Simulation summary

r2SCAN predicts that interstitial F at the Σ11 (113)[1-10] symmetric tilt grain boundary in fluorite NiSi2 (most stable site, one solute atom per 0.72 nm²) has a smallest F-Si spacing around the F solute of 1.65 Å, a Bader charge of solute F of -0.93 e and a Voronoi volume of the F solute of 15.0 Å^3.